DFT results

[optB88-vdW] Ge7Si (R3m), neutral Ge vacancy (site 3 of 7), 32-atom cell: theoretical occupied-unoccupied gap = 0.000 eV
[PBEsol] Sn2Ge5Si (P3m1), neutral Ge vacancy (site 5 of 5), under -2.4% of biaxial strain in the (0001) plane, 32-atom cell: theoretical occupied-unoccupied gap = 0.000 eV
[MS2] InGe2BiSe5 (P3m1): theoretical occupied-unoccupied gap = 0.000 eV
[HSE06] phoenicochroite (CrPb₂O₅), neutral chromium antisite on the lead site (5-fold site), 32-atom cell: theoretical occupied-unoccupied gap = 1.955 eV, net spin magnetization integrated over the cell = 4 Bohr magnetons, maximum site-projected spin moment = 2.388 Bohr magnetons